Simulation summary

amorphous Fe$_{71}$Ni$_{16}$B$_{13}$
functional: DFT (r2SCAN)
remark: a learned potential made the glass
isochoric specific heat capacity from harmonic phonons at 500 K: 0.469 J/(g K)
isochoric specific heat capacity from harmonic phonons at 600 K: 0.476 J/(g K)

amorphous (SiO$_{2}$)$_{0.645}$(B$_{2}$O$_{3}$)$_{0.29}$(TiO$_{2}$)$_{0.065}$
functional: r²SCAN+rVV10
remark: a learned potential made the glass; the cells have voids
isochoric specific heat capacity from harmonic phonons at 500 K: 1.04 J/(g K)
isochoric specific heat capacity from harmonic phonons at 600 K: 1.12 J/(g K)